At the r2SCAN level, a Zn atom (neighbours O at 1.91, 2.02, 2.06, 2.19 and 2.41 Å; nearest metal Ga at 2.79 Å) in a-InGaZnO4 at a low density of 5.53 g/cm³ (defect-free, quenched sample 1) (remark: not checked against measurements; a learned potential made the glass) shows an initial-state Zn 1s binding-energy shift (relative to its element's mean in the defect-free film) of 0.11 eV.